Computed values

According to PBEsol, the indium aluminum gallium nitride In9Al2GaN12 (No. 157) has an energy of mixing from In3AlN4 and In3GaN4 in the P3m1 structure of -0.539 meV/atom.